First-principles data

[r²SCAN] Mg7Se5Te2 (R3m, no. 160), uniaxial strain ∥ [11-20]: +2%, transverse dimensions constant: CBM effective mass = 0.21 m₀
[Stillinger-Weber (force field)] ZnCd4SeTe4 (I-4m2, no. 119): average volume per atom = 31 Å³/atom